First-principles data

Within PBEsol+SOC, monoclinic CsSrBr2Cl (No. 6) (remark: doubtful: it includes the strain energy of another functional's geometry) is found to have a mixing energy relative to CsSrCl3 and CsSrBr3 in the Cm structure of -1.980 meV/atom.